| formula | space group | theory | remark | result |
|---|---|---|---|---|
| Ta5WMo6 | Immm, No. 71 | r2SCAN | - | bulk elastic modulus 252 GPa |
| CaLa2YSe4 | P2/m, No. 10 | r²SCAN+rVV10 | - | G-modulus 39.1 GPa; modulus of elasticity in tension 99.5 GPa; negative ratio of transverse to axial strain 0.27; crystal density 5.72 g/cm^3; B 72.4 GPa; Ranganathan–Ostoja-Starzewski anisotropy index 2.1 |
| Zr3Pt2Ga4 | C2/m, No. 12 | r2SCAN | - | Fermi-level density of states 0.36 per eV per atom |
| ScMn6Sn2Ge4 | P6/mmm, No. 191 | r2SCAN | - | mean atomic volume 15.2 Å3/atom |
| Ba2Cd2As3 | C2/m, No. 12 | r²SCAN+rVV10 | - | average QTAIM atomic volume of Ba 27.6 Å3; average QTAIM atomic volume of Cd 22.4 Å3; average QTAIM atomic volume of As 33.5 Å3 |
| NaMnIBr2 | P21/m, No. 11 | r²SCAN+U+rVV10 shifted to the HSE06 gap | - | long-wavelength limit of the optical refractive index n∞ 1.89; optical permittivity ε_opt 3.57; optical constant n at 589 nm 1.94; long-wavelength birefringence 0.048; double refraction for 589 nm light 0.058; Abbe number 25 |
| RbHgI | P4/nmm | r²SCAN+rVV10 | - | electron effective mass in the ab plane 0.33 m_0; electron effective mass along the c axis 0.75 m_0 |
| Cs2BeO2 | P21/c | r2SCAN | - | formation energy per atom -1.96 eV/atom |
| TiMnSi | Pnma | r2SCAN | - | average partial charge on titanium by Bader partitioning 1.33 e; average partial charge on manganese by Bader partitioning 0.04 e; average partial charge on silicon by Bader partitioning -1.36 e |
| CaLa2Rh4Ga3 | P-4m2 | r2SCAN | - | interband contribution to ε2 at 0.5 eV 62; interband contribution to ε2 at 0.75 eV 36; interband contribution to ε2 at 1 eV 28; interband contribution to ε2 at 1.25 eV 26; interband contribution to ε2 at 1.5 eV 21; interband contribution to ε2 at 2 eV 21 |
| BaCoCl4 | I41/amd, No. 141 | r²SCAN+U+rVV10 | - | E_above_hull 65 meV per atom; crystal density 2.98 g/cm^3 |
| CrMnNi6 | P4/mmm, No. 123 | r2SCAN | - | net spin moment 1.11 μ_B/atom |
| delafossite copper scandium oxide | R-3m, No. 166 | r²SCAN shifted to the HSE06 gap | - | long-wavelength limit of the optical refractive index n∞ 2.19; optical permittivity ε_opt 4.81; optical constant n at 589 nm 2.30; long-wavelength birefringence 0.158; double refraction for 589 nm light 0.201; Abbe number 15 |
| Sc6IrAs2 | P-62m, No. 189 | r2SCAN | metallic, and in good metals electrons carry most of the heat | Pugh's ratio B/G 2.07; longitudinal sound velocity 5.22 km/s; shear wave velocity 2.83 km/s; average speed of sound 3.16 km/s; ΘD 345 K; lower limit of lattice thermal conductivity 0.81 W m-1 K-1 |
| MnZr3Se6 | R-3 | r2SCAN | - | maximum ρλ over the transport axes 141 ×10⁻¹⁶ Ω m² |
| C13H11ClN2O2 | P-1 | r²SCAN+rVV10 | - | electron effective mass at 19° from the a axis 5.1 m_0; effective electron mass at 5° to the [1−10] direction 24 m_0 |